Computed values

Crystal & Space group & Method & Atomic volume [Å^3/atom] \\
\hline
SnAg$_2$BeTe$_3$Se & P1, triclinic & HSE06 & 28.8 \\